HSE06-D3(BJ)//r2SCAN+rVV10 gives the reaction O-H* + Ru(EtCp)2 → O-Ru(EtCp)* + EtCpH (Ru(EtCp)2 = bis(ethylcyclopentadienyl)ruthenium) at a full inhibitor layer of (dimethylamino)trimethylsilane (bound by SiMe3(NMe2) + H* → SiC3H9* + C2H7N; 0.7 per nm²) on methylated amorphous SiO2 (a model of SiOCH), with 2.8 Si-CH3 and 1.4 OH per nm² (1.45 nm² cell) (remark: not checked against measurements; one patch of a glass that a learned potential made; the slab may have a lower form) a TS energy relative to separated reactants of 1.90 eV, an activation barrier from the adsorbed state of 2.73 eV, a ΔE_TS = E_TS(with inhibitor) − E_TS(without inhibitor), best site on each surface of 0.66 eV, a reaction energy to the adsorbed products, relative to the separated reactants of 1.20 eV and a ΔE_rxn (separated reactants → separated products) of 2.47 eV. DFT (r2SCAN) gives an O atom (neighbours Ga at 1.92 Å (which has 4 O), Ga at 1.94 Å (4 O), Zn at 1.99 Å (5 O), In at 2.28 Å (6 O); 2.47 Å from the defect) at an O vacancy (charge +2; the missing O was bonded to 2 In and 1 Ga; nearest metals Ga at 2.4 Å, In at 2.5 Å, In at 2.5 Å, Ga at 3.0 Å and Zn at 3.1 Å) in amorphous InGaZnO4 (remark: not checked against measurements; a learned potential made the glass; without the cell's charged background, about 0.2 eV higher per unit of positive charge; with the core hole its sign may differ) an O 1s BE shift (initial state only) vs. mean O BE of the defect-free film of 0.94 eV and an initial-state O 1s core-level binding energy shift relative to the same atom in the defect-free structure of 0.45 eV. optB88-vdW//rev-vdW-DF2 gives CCHCHCHCC* on O-precovered Ir(111), 5.8 O nm⁻² (simulation cell of 1.03 nm² in the surface plane) (remark: the same calculation in rev-vdW-DF2 missed its lab check on clean surfaces) an energy of formation from CH4(g) and H2(g) of 7.41 eV and an adsorption energy penalty vs. the clean surface (positive = weaker binding) of 1.07 eV. hybrid DFT (HSE06) gives chlorine incorporated in place of oxygen in an amorphous oxide of In, Ga and Zn in the atomic ratio 1:1:2 (originally four-coordinate O site, 1.90 Å to Ga, 2.08 Å to Zn, 2.09 Å to In, 2.25 Å to Zn, Fermi level at the bottom of the conduction band, ½Cl2 and ½O2 as references) (remark: a learned potential made the glass; not checked against measurements; one site in one model) a formation energy in charge state +1 of 1.64 eV.